Q: What does r²SCAN give for Ba₉Sr₂Ca [P4/mmm]?
A: The m(Sr) is 0.03 μB and the m(Ca) is 0.05 μB.